Computed values

| formula | system | theory | max. atomic spin moment ms [μB] |
|---|---|---|---|
| CrOBr | sheet | DFT-LDA | 2.586 |